First-principles data

crystal & symmetry & case & theory & remark & result & measured \\
\hline
Ni2Si2O7 & C2/m & - & r2SCAN & - & net spin moment 0.18 Bohr magnetons per atom & - \\
AgCrO2 & R-3m & on the lattice of NaCrO2 & PBE & - & calculated band gap E$_{g}$ 0.49 eV & unstrained AgCrO2 (R-3m): band gap = 1.68 eV \\
Ge$_{2}$Ga$_{2}$Te$_{5}$ & P$\bar{3}$m1 & +1.6% biaxial strain in the (0001) plane, other dimensions held & LDA & doubtful & density of electronic states g(E) within roughly 0.2 eV on either side of the Fermi level 0.382 states/eV per atom & - \\
ordered ZnSe$_{0.6}$Te$_{0.4}$ & Imm2 & -1% uniaxial strain along [001] & r2SCAN & - & cell volume per atom 24.9 Å³ per atom & - \\
CuBiSeCl2 & Cmcm & - & r²SCAN+D3(BJ) & - & m$_{e}$* 0.40 m0 & - \\
Zr$_{3}$Ge$_{3}$N$_{8}$ & P$\bar{6}$ & - & LDA & - & m$_{e}$* 0.34 m0 & - \\
TaGdO$_{4}$ & P2/c & - & HSE03 & - & largest local magnetic moment (spin contribution) 6.885 μ_B & - \\
NaAgB2H8 & P3m1 & - & PW91 & - & calculated E$_{g}$^dir 3.532 eV & - \\
Sr3Ru2O5Br2 & I4/mmm & - & LDA & - & density of electronic states g(E) within roughly 0.4 eV on either side of the Fermi level 0.619 states/eV per atom & - \\
ZnGeN2 & R3m & +1% uniaxial strain along [0001] & PET-OMAD-S+D3(BJ) (machine-learned potential) & - & elastic strain energy 0.935 meV per atom; uniaxial stress (tension positive) 2.726 GPa & - \\
Al$_{3}$NiPtCu & Amm2 & - & PBEsol & - & density of electronic states g(E) within roughly 0.2 eV on either side of the Fermi level 0.213 states/eV per atom & - \\
Zn$_{2}$SnS$_{3}$ & P3m1 & - & MACE-MPA-0 (machine-learned potential) & - & lowest ω$_{opt}$(Γ) (< 0 if imaginary) 22.01 cm⁻¹ & - \\